Simulation summary

Formula; Space group; Case; Method; Remark; Result
tetragonal CoAgSn4; P4/mmm; -; DFT (PBEsol); without LO-TO splitting; highest zone-center phonon frequency 174 cm⁻¹
orthorhombic YHf2Ir2; Fmmm; -; optB88-vdW; -; density of states within about 0.4 eV of the Fermi level 0.798 states/eV per atom
WRuIr2; P4/mmm; -; HSE06 hybrid DFT; -; calculated band gap 0.00 eV
tetragonal RhSn2; I4/mcm; (001)-plane biaxial strain: -1%; r2SCAN meta-GGA; -; lowest optical phonon at the zone centre (negative if imaginary) 95.31 cm⁻¹
Mg3YCu4; P4/mmm; -; PET-OMAD-S (machine-learned potential); -; "elastic constant C44 38.50 GPa; Poisson's ratio (Hill average) 0.314; longitudinal speed of sound in a polycrystal 4.609 km/s; transverse speed of sound in a polycrystal 2.400 km/s; elastic Debye temperature 313.7 K"
tetragonal BaCaMg; I4mm; lattice fixed to that of BaCaZn; HSE06 hybrid DFT; -; calculated band gap 0.00 eV
tetragonal Ca2HfS4; I4/mmm; -; HSE06 hybrid DFT; -; formation energy -1.82 eV per atom
AlB2-type vanadium diboride; P6/mmm; -; r2SCAN meta-GGA; -; resistivity times mean free path, ρλ (along c) 6.146 10⁻¹⁶ Ω m²